DFT results

1. KSe2V(11-20) surface (P63/mmc), 3.5 Å thin film: GGA-PBEsol (remark: doubtful: the cells may differ in a second way, such as a distortion that only some of them made, so their differences needn't come from the stated change) specific surface energy 0.5 J/m^2